Simulation summary

[LAK with a full core hole on r2SCAN geometries] InGaZnO4 (amorphous, low density, 4.75 g/cm³), O atom (neighbours Zn at 2.08 Å (which has 4 O), In at 2.18 Å (6 O), In at 2.19 Å (5 O), In at 2.27 Å (5 O)), pristine structure from quench run 3, 1 eV line broadening, absolute energy scale set by the measured peak of ZnO (remark: such values missed their lab check; a learned potential made the glass): O K-edge absorption threshold (taken at a cross-section of 0.25 Mb) = 531.61 eV, spectral centroid Ec of the oxygen K-edge absorption in the range 528 to 548 eV = 537.98 eV, O K-edge XAS peak position (1st of 2 peaks) = 533.0 eV, absorption peak position E_peak at the O K edge (peak 2 of 2) = 536.5 eV